With rev-vdW-DF2, we obtain for the reaction RhCp(CO)2* → RhCp(CO)* + CO* on Rh(111) precovered with 7.6 CO per nm² (surface cell area 1.57 nm²) a Rh-C bond length in the transition state (breaking bond) of 2.53 Å, a ν‡ (magnitude of the imaginary frequency, fixed slab) of 84 cm⁻¹, a net adsorbate charge at the transition state from Bader analysis of 0.34 e and an E_ZPE(TS) − E_ZPE(IS) of 0.00 eV.